First-principles data

CrIr5 [Amm2], neutral vacancy on the iridium sublattice (VIr) (site 2 of 5), 36-atom supercell | r2SCAN | average outward displacement of the defect's nearest neighbors: -0.034 Å | maximum host-atom displacement: 0.076 Å